First-principles data

Calculations on the reaction N2O* → N2* + O* on Ru(0001) precovered with 0.6 cymene per nm² (1.59 nm² cell, cymene: p-cymene) with RPBE//rev-vdW-DF2 (remark: the clean surface's value is doubtful; the clean surface's cell may differ in width) yield a transition-state energy relative to that on the clean surface, both referenced to the gas phase of -0.02 eV.
With r²SCAN+rVV10//rev-vdW-DF2, we obtain for HCOOH(ads) → HCOO(ads) + H(ads) on Mo(110) at a (CH3)3CN precoverage of 1.7 nm⁻² (1.75 nm² of surface per periodic cell) (remark: the same calculation in rev-vdW-DF2 missed its lab check on clean surfaces' barriers; the clean surface's cell may differ in width; further bonds break past the saddle) a transition-state energy relative to that on the clean surface, both referenced to the gas phase of -0.22 eV.